Si at the Σ13 (431)[-111] STGB in fcc Cu, 1 solute atom per 0.98 nm² by DFT-PBEsol (remark: the same calculation in r2SCAN missed its lab check) -> segregation energy at the preferred site with respect to the substitutional position in bulk Cu (negative = exothermic) -0.36 eV